When a neutral Si atom on C's site in clean diamond(001)-2×1 (periodic surface cell, 1.01 nm²) is calculated with r2SCAN+rVV10 (remark: a structure isn't fully relaxed; its electronic state is in doubt), the mean length of the Si atom's bonds to the host (in the fourth atomic layer (under a dimer row)) is 1.71 Å.